LDA gives a sheet of ZrSSe (two layers, turned 180°, Se over S) (remark: doubtful) a valence band maximum below the vacuum level of 5.74 eV.
PET-OMat-S (machine-learned potential) gives HfNbN2 [P-6m2, No. 187] an elastic constant C44 of 121.4 GPa, an ω_max(Γ) of the simulation cell of 635.3 cm-1, a Poisson's ratio (Voigt–Reuss–Hill average) of 0.279, a longitudinal wave speed c_L in a polycrystal of 6.645 km/s, an aggregate shear-wave velocity V_S of 3.680 km/s and a Debye temperature Θ_D from the average sound velocity of 544.6 K.
HSE06@PBE predicts that a sheet of WSSe (two layers, parallel, S over W) (remark: doubtful) has an electron affinity χ of 2.97 eV.
PBE gives a sheet of ordered In0.5Ga0.5S (two layers, parallel, S over In) a calculated bandgap energy of 1.40 eV.
PBEsol gives CuAu-ordered Ga2SbAs [P-4m2] (1 + 1 superlattice) a bulk modulus B of 59 GPa.
MS2 gives Sn2Ge2TeSSe2 [Pm] (3 + 3 superlattice) (remark: doubtful: it includes the strain energy of another functional's geometry) a heat of formation of -0.26 eV per atom.
AM05 predicts that ZrSnS3Te [P21] (4 + 4 superlattice) has a calculated bandgap energy of 1.31 eV.
PBE gives Pb2Sn2SeSTe2 [Pm] (1 + 1 superlattice) (remark: doubtful: the gap is so narrow that the bands may be inverted) an electron effective mass m* of 0.14 m_e.
PBE+D3(BJ) predicts that a sheet of InGaSe2 (two layers, parallel, Se over a hollow) has a bilayer E_bind per unit area of 0.295 J/m².
PBEsol predicts that Fe6NiPt [P4/mmm, No. 123] (2 + 2 superlattice) has a heat of formation of 0.01 eV per atom.
PBE gives TiNbCuRuAl4 [Pmm2, No. 25] (1 + 1 superlattice) a heat of formation of -0.31 eV per atom.
HSE03 predicts that HfCrCN [P3m1, No. 156] (remark: not the ground state) has a largest atomic spin magnetic moment of 2.391 Bohr magnetons.
WC gives CuAuAgIn [P4/mmm] (1 + 1 superlattice) a density of states within about 0.4 eV of the Fermi energy of 0.274 states/eV per atom.
PBEsol predicts that InAlO3 [P63/mmc, No. 194] has a heat of formation of -2.38 eV per atom.
SevenNet-0 (machine-learned potential) gives Co2NiPdGeSi3 [Pm, No. 6] (1 + 1 superlattice) a bulk modulus B of 164 GPa.
PBEsol+D3 predicts that a sheet of BiSbSe3 (two layers, turned 180°, Se over Sb) has a bilayer E_bind per unit area of 0.450 J/m².